Computed values

hydrogenated amorphous silicon, with 10% H (modelled as H12Si108), reaction Si-Si + H2S → Si-SH + H-Si of one molecule with one Si-Si bond, at one 2.45 Å bond picked for a low product, with the attacked Si bonded to 1 H and 3 Si, and the leaving Si to 4 Si at angles of 109°, 119° and 122° to the bond / transition-state theory on r²SCAN+rVV10 (remark: not checked against measurements; a learned potential made the glass; other bonds change too; no tunnelling or back reaction) / log10 prefactor (s⁻¹, incl. ZPE term, 25 °C): 13.5 / log₁₀ k (k in s⁻¹, from the reactant complex, 400 °C): 0.2 / log10 prefactor (s⁻¹, incl. ZPE term, 400 °C): 12.6 / log₁₀ k (k in s⁻¹, from the reactant complex, 900 °C): 5.2 / log10 prefactor (s⁻¹, incl. ZPE term, 900 °C): 12.4
Au (space group Fm-3m), Au-site Pt impurity at the 60° dislocation (b = 1/2⟨110⟩), slip vector 1/2⟨110⟩ on (111), line sense along ⟨110⟩, one defect per 8.7 Å of dislocation length / RPBE on PBEsol geometries (remark: the same calculation in r2SCAN missed its lab check in other metals) / defect–dislocation interaction energy, with attraction counted as positive: 0.05 eV
β-Ga2O3, C_O-Ti_Ga, charge -1, on the O site with 4 Ga at 1.87 to 2.07 Å and the Ga site with 6 O at 1.94 to 2.07 Å, atom: C with 3 Ga at 1.88 to 2.00 Å and 1 Ti at 1.93 Å, part of the defect / r²SCAN ΔSCF (remark: such values missed their lab check; less sure, as charge may have moved towards the hole) / C 1s core-level shift with respect to the carbon interstitial in the +4 charge state: -11.42 eV / final-state contribution to the C 1s core-level shift relative to interstitial C in charge state +4: -1.24 eV
Si (space group Fd-3m), Mn_Si at the perfect screw dislocation, Burgers vector 1/2⟨110⟩, line along ⟨110⟩, core structure: glide set, reconstructed with a double period, one defect per 15.4 Å of line / DFT (r2SCAN) (remark: this method missed its lab check) / defect–dislocation interaction energy at defect charge q = 0, with attraction counted as positive: 1.38 eV
copper on the indium site with added hydrogen near the interface of a-HfO2 on a-In2O3, 3.2 angstroms inside the In2O3 (amorphous) from interface 1 / TASK (remark: one site in one model; a metastable level in HSE06; the glass itself may hold the carrier; includes a wider rearrangement of the stack; involves a charge at which the stack's own anions bond to each other; its depth differs with its charge; not checked against measurements) / (+3/+2) charge transition level above the VBM of amorphous In2O3: 1.31 eV
Si on C's site near the interface of nitrided SiO2 on the polar faces of 4H-SiC, 0.7 Å into the 4H-SiC from interface 1, the Si face, (0001), of 4H-SiC against nitrided SiO2, at a site bonded to 4 Si / hybrid DFT (HSE06) (remark: one site in one model; a metastable level; includes a wider rearrangement of the stack; its rebonding leaves an atom further out short of a bond; not converged with the cell's size; this method missed its lab check) / E_opt(+4 → +3) above EV of 4H-SiC: 1.09 eV / lattice relaxation energy following the vertical +4 → +3 transition: 0.68 eV / E_opt(+3 → +4) above EV of 4H-SiC: -0.34 eV / lattice relaxation energy following the vertical +3 → +4 transition: 0.74 eV / mass-weighted distortion ΔQ (+4/+3): 2.2 amu^½ Å
reaction Ru(hfac)2(CO)2* → Ru(CF3C(O)CC(CF3)O)(hfac)(CO)2* + H* on Ru(0001) precovered with 5.0 O per nm², 1.59 nm² cell, hfac: hexafluoroacetylacetonate / r²SCAN+rVV10//rev-vdW-DF2 (remark: the same calculation in rev-vdW-DF2 missed its lab check on clean surfaces' barriers; the barrier may be too high, as the path starts above the reactants' lowest state; any barrier to entering the layer is left out) / apparent activation barrier, referenced to the gas-phase reactant: -1.89 eV
amorphous In-Ga oxide (In:Ga = 1:2), O atom (bonded to 2 In and 2 Ga; 3.96 Å from the defect) at an O vacancy holding one H (charge -1; as H on metal; the missing O was bonded to 1 In and 2 Ga; nearest metals Ga at 1.6 Å, In at 1.7 Å, Ga at 2.1 Å, Ga at 3.2 Å and Ga at 3.8 Å) / DFT (r2SCAN) (remark: such values missed their lab check; a learned potential made the glass; metals trap two of the electrons, and in HSE06 such forms are almost never as stable as charge +1) / C_Q(¹⁷O): -3.90 MHz / electric-field-gradient (EFG) asymmetry η: 0.33
amorphous In-Zn-O with In:Zn = 5:1, O atom (bonded to 2 In and 2 Zn; 3.13 Å from the defect) at an O vacancy holding one H (charge +1; as H on metal; the missing O was bonded to 4 In; nearest metals In at 2.0 Å, In at 2.4 Å, In at 2.4 Å, In at 2.9 Å and In at 3.4 Å) / LAK on r²SCAN geometries (remark: such values missed their lab check; a learned potential made the glass) / C_Q(¹⁷O): -2.01 MHz
reaction MoO2(acac)2* → MoO(acac)2* + O* on Mo(321) precovered with 1.2 acac per nm², 1.67 nm² cell, acac: acetylacetonate / r²SCAN+rVV10//rev-vdW-DF2 (remark: the same calculation in rev-vdW-DF2 missed its lab check on clean surfaces' barriers; the saddle has no imaginary mode on a rigid slab) / intrinsic activation energy of the surface step, from the adsorbed reactant: 0.76 eV / apparent activation barrier, referenced to the gas-phase reactant: -6.24 eV
zircon-type HfSiO4, N_O-Y_Hf, charge state 0, Cs symmetry / DFT (r2SCAN) / N–Si bond length at the defect: 1.755 Å / total spin magnetic moment: 2 μ_B
CO adsorbed on GaN(10-10), with one NH2 on each top Ga and one H on each top N, coverage 1.01 per nm², intact / rev-vdW-DF2//r²SCAN+rVV10 (remark: not checked against measurements; at best metastable, as a reacted form is lower in r2SCAN+rVV10) / adsorption energy E_ads (negative = exothermic): -0.16 eV
the reaction 4 TiF4(g) + 6 SiH2I2(g) → TiSi2(s) + 3 TiI4(g) + 4 SiF4(g) + 6 H2(g) / optB88-vdW//rev-vdW-DF2 (remark: this method missed its lab check, putting depositions too far uphill) / ΔE_elec of reaction: -5.23 eV / ΔrG at 200 °C, pi = 1 bar for every gas: -5.87 eV / ΔrG at 300 °C, pi = 1 bar for every gas: -5.98 eV / ΔrG at 400 °C, pi = 1 bar for every gas: -6.12 eV
MgO, B_Mg-Sc_Mg, lowest-energy configuration for each charge state / DD-r²SCAN (remark: the supercell may bias an open shell's anisotropy; not checked against measurements) / lowest (most negative or least positive) strain derivative of the formation energy among defect orientations, (001) biaxial tension, charge state +1, Fermi level at the valence band maximum: -96 meV/% / largest (most positive) strain derivative of the formation energy among defect orientations, (001) biaxial tension, charge state +1, Fermi level at the valence band maximum: -75 meV/% / lowest slope of formation energy vs. tensile strain among defect orientations, uniaxial stress along [110], charge +1, Fermi level at the valence band maximum: -79 meV/% / max ∂E_form/∂ε for [110] uniaxial stress, tension positive, maximum taken over orientations, charge state q = +1, εF = VBM: -11 meV/%
InGaZnO4, PKA on the O sublattice, layered Ga/Zn-ordered structure (b < a < c), PKA bonded to 2 Ga and 2 Zn, 182-atom supercell at 0 K, recoil along [0.54 1 0.46], 52° from aiming at a bonded neighbour, passing 1.1 Å from the In atom 4.6 Å ahead, one trajectory after a 14.3 eV recoil / r²SCAN molecular dynamics / final PKA distance d_final from its starting site: 4.0 Å
zinc-blende InP (space group F-43m), Cd on In's site next to Sn on In's site, in its lowest form at each charge / DD-r²SCAN / lowest eigenvalue of the elastic dipole tensor in charge state 0 (positive for lattice expansion): -0.2 eV / intermediate eigenvalue of the elastic dipole tensor in charge state 0 (positive for lattice expansion): 0.0 eV / largest principal value of the elastic dipole tensor in charge state 0 (positive for lattice expansion): 0.0 eV
C-type Sc2O3, F_O-Zr_Sc, lowest-energy configuration for each charge state / DFT (r2SCAN) (remark: not checked against measurements) / lowest eigenvalue of the elastic dipole tensor in charge state 0 (positive for lattice expansion): 6.3 eV / intermediate eigenvalue of the elastic dipole tensor in charge state 0 (positive for lattice expansion): 8.6 eV / largest principal value of the elastic dipole tensor in charge state 0 (positive for lattice expansion): 9.5 eV
HfZrO4 (space group Pc), W on Hf's site next to Y on Hf's site, polar orthorhombic phase, Hf and Zr in alternate (001) planes, charge -1, spin 1, about C1 symmetry, nucleus: Zr with 7 O at 2.04 to 2.31 Å, 3.43 Å from the atom with the most spin / hybrid DFT (HSE06) (remark: hardly checked against measurements for such a metal; the isotropic part is numerically unsure by about 3 MHz; the isotropic part lacks core polarization) / ⁹¹Zr Fermi contact term A_iso: -5.32 MHz
m-ZrO2, Nb_Zr-Sc_Zr, charge +1, spin 1/2, about C1 symmetry, nucleus: O with 3 Zr at 2.04 to 2.18 Å, 2.87 Å from the atom with the most spin / DD-PBE0 on HSE06 geometries (remark: a lower, rearranged state exists) / isotropic hyperfine parameter a for ¹⁷O: -4.73 MHz / A_dip(¹⁷O) (A∥ = A_iso + 2A_dip): -6.18 MHz / ¹⁷O quadrupole coupling constant: -1.00 MHz / Voronoi spin population of the atom: 0.035 electrons
bare bixbyite In2O3(111), band of the antisymmetric Mo-O stretch of O bonded to In and Mo (2 modes per cell) at the reacting site after the step MoO2Cl2 → MoO2Cl* + Cl*, cell area 1.8 nm² / r²SCAN+rVV10 (remark: other bonds also changed, which the equation doesn't show; the product may have lower forms) / avg. bond length (stretching bonds): 1.739 Å
gaseous WCl3(NH2), name: amidotrichlorotungsten / binary-encounter-Bethe (BEB) theory on G0W0 levels//ωB97X-D3(BJ) (remark: not checked against measurements) / Maxwellian electron-impact ionization rate coefficient at Te = 2 eV: 6.4e-16 m³/s / Maxwellian electron-impact ionization rate coefficient at Te = 3 eV: 4.7e-15 m³/s / Maxwellian electron-impact ionization rate coefficient at Te = 5 eV: 2.8e-14 m³/s / Maxwellian electron-impact ionization rate coefficient at Te = 10 eV: 1.4e-13 m³/s
m-HfO2, Lu_Hf-Nb_Hf, charge +1, spin 1/2, about C1 symmetry, nucleus: Nb with 7 O at 1.89 to 2.25 Å, part of the defect, 3.7 Å from the atom with the most spin / PBEsol on HSE06 geometries / Voronoi spin population of the atom: -0.003 electrons
α-cristobalite SiO2(101) surface with 4.9 single silanol groups per nm², band of the skeletal bend at CH bonded to two C and Ir (mixed with the skeletal bend at Ir bonded to four C and O; the 3rd highest in wavenumber of 4 such; one mode per cell) at the reacting site after the step O-H* + Ir(MeCp)(chd) → O-Ir(chd)* + MeCpH (chd = 1,3-cyclohexadiene), cell area 1.6 nm² / DFT (PBEsol) (remark: not checked against measurements; the product may have lower forms) / IIR per cell (E ⊥ surface): 0.1 km/mol
bare α-Al2O3(0001), ordered monolayer of the phosphonic acid C11H26NO3P (R-PO(OH)2 → RPO3H* + H*, R = 11-aminoundecyl, H* on a surface anion), 3.41 molecules per nm², 2 per cell / rev-vdW-DF2 (remark: this kind of calculation missed its lab check; protons moved, so the layer isn't quite the equation's product; includes a rearrangement of the surface) / adlayer thickness from the outermost atom of the uncoated surface to that of the adsorbates, disregarding hydrogen: 12.7 Å